First-principles data

Within PBEsol, the band of the bend of OH bonded to In and Zn (the higher in wavenumber of 2 such; one mode per cell) at the reacting site after the step O-H* + O-SiH2(NHtBu)* → (O)2SiH2* + tBuNH2 (earlier: SiH2(NHtBu)2 binds at O-H and loses NHtBu as tBuNH2) on amorphous InGaZnO4 surface with 6.9 OH groups per nm² (1.2 nm² surface cell) (remark: such values missed their lab check in r2SCAN+rVV10; one small patch, and a learned potential made the glass; the product may have lower forms) is found to have a harmonic normal-mode frequency of 868 cm^-1.
Within HSE06, sulfur incorporated on the oxygen sublattice adjacent to tin incorporated on the hafnium sublattice in monoclinic HfO2 in P21/c, #14 (charge -1, spin 1/2, on the O site with 3 Hf at a mean 2.08 Å, about C1 symmetry, nucleus: O with 3 Hf at 2.14 to 2.22 Å, 1 Sn at 2.20 Å and 1 O at 2.46 Å, 2.2 Å from the atom with the most spin) (remark: this charge is never the stable one) is found to have a ¹⁷O A_iso of -127 MHz, a ¹⁷O dipolar hyperfine coupling T (A∥ = a_iso + 2T) of -12.9 MHz, an eQV_zz/h at the ¹⁷O nucleus of -1.08 MHz, an asymmetry parameter of the electric-field-gradient (EFG) tensor of 0.37, a Voronoi atomic spin population ρ of 0.099 electrons and a s contribution to the site's PAW-sphere spin magnetisation of 0.014 electrons.
The reaction F* + H* → HF(g) (recombinative desorption) at two neighbouring top atoms (Ge-F and Sn-H) on otherwise H-terminated Ge(111) (1.25 nm² supercell) was studied in r2SCAN+rVV10, where its zero-point energy difference between transition state and initial state equals -0.07 eV and its ZPE correction to the reaction energy, with separated products as the final state equals 0.01 eV.
A surface N atom (bonded to 2 H, N and Al; donating an H bond to N; 0.2 Å below the adsorbate-free surface's top heavy atom; one of 2 alike) beside reacted ClF3 (split into ClF2 (with no bond to the surface) and F (on H)) on AlN(0001) with NH3 adsorbed on a quarter of the first-layer Al atoms and NH2 on all the others (θ = 1.00 nm⁻²) was studied in r2SCAN on r2SCAN+rVV10 geometries (remark: the slab has an unscreened polarization field; other products may be lower), where its ground-state partial charge on N from Bader analysis equals -1.11 e, its Bader charge on N in the core-hole state, including the charge of the hole equals -1.04 e and its spread of initial-state N 1s binding-energy shifts over like sites (maximum minus minimum) equals 0.27 eV.